Computed values

Within PET-OMat-S (machine-learned potential), Co$_2$Ni$_8$Zn in #12 is found to have a bulk modulus of 186 GPa.
Within DFT-PBEsol, substitutional Mn on the Cu site ($\mathrm{Mn_{Cu}}$) in stannite copper cadmium tin sulfide in #121 (1 out of 8) (remark: doubtful: the moment doesn't fit the electron count, so bands are partly filled on this k-mesh) is found to have a net spin moment of the cell of 4.37 μB and a largest spin moment on one atom of 3.840 μB.
Within PBEsol+DMFT, the (010) surface of BaCuCrTe3 in P21/m (6.3 Å film) is found to have a largest lasting moment of a d shell in the paramagnet of 4.112 μB and a largest instantaneous moment of a d shell of 4.230 μB.
Within DFT-PBEsol, substitutional Sb on the Sn site ($\mathrm{Sb_{Sn}}$) in Si$_2$GeSn in #44 (1 out of 8) is found to have a density of states within about 0.4 eV of the Fermi level of 0.190 states/eV per atom.
Ge substituting for P (site 1 of 6) in In4Ga3P6As in R3m (1 in 18) was studied in DFT-PBEsol (remark: doubtful: it relaxed to a cell whose proportions differ from the given one's by over 8%), where its substitution energy equals 1.04 eV.
Within DFT-PBEsol, a neutral Cu-on-Rh antisite ($\mathrm{Cu_{Rh}}$) (next to 4 Al and 4 Cu) in Rh$_4$CuAl$_3$ in #47 (32-atom supercell) is found to have a density of states within about 0.4 eV of the Fermi level of 0.338 states/eV per atom.
Within DFT (LDA), the (110) surface plane of beta-cristobalite-type germanium dioxide in #122 (slab thickness = 7.2 Å) is found to have a computed band gap of 2.30 eV. Experimentally, bulk GeO2 (rutile, P42/mnm) has a band gap of 4.68 eV.
Within rMS-RPBEl, V4AuSiC2 in P-6m2 is found to have a density of states within about 0.2 eV of the Fermi level of 0.655 states/eV per atom.
Substitutional P on the N site ($\mathrm{P_{N}}$) (site 1 of 3) in Zr$_7$C$_2$N$_5$ in #2 (1 out of 10) was studied in DFT-r2SCAN, where its substitution energy equals 2.82 eV.
Within DFT-PBEsol, the (11$\bar{2}$0) surface plane of Mo$_2$CoNiSi$_2$ in #160 (slab thickness = 7.7 Å) is found to have a surface energy of 2.09 J/m2.
The (11$\bar{2}$0) surface plane of NiCu$_3$ in #187 (slab thickness = 3.7 Å) was studied in DFT-r2SCAN, where its net magnetic moment equals 0.17 μB/atom.
Within DFT-r2SCAN, a neutral Sb-on-Au antisite ($\mathrm{Sb_{Au}}$) in AuAgSb in #216 (24-atom supercell) is found to have a density of states within about 0.4 eV of the Fermi level of 0.337 states/eV per atom.
Within MS1, Hf$_2$TaNbCr$_2$N$_6$ in #5 (remark: doubtful: it includes the strain energy of another functional's geometry) is found to have a formation energy of -1.06 eV/atom.
Within DFT-HSE06, substitutional Sb on the Si site ($\mathrm{Sb_{Si}}$) (site 2 of 2) in W$_2$TiSi$_2$C$_5$ in #156 (1 out of 8) is found to have a substitution energy of 2.52 eV.
The (11$\bar{2}$0) surface plane of Mg$_2$CdZn$_2$Se$_5$ in #160 (slab thickness = 8.2 Å) was studied in HLE16, where its ionization energy equals 7.36 eV.
Within DFT-HSE06, the (0001) surface plane of Nb$_2$W$_5$ in #166 (slab thickness = 12.9 Å) (remark: doubtful: it includes the strain energy of another functional's geometry) is found to have a surface energy of 3.81 J/m2.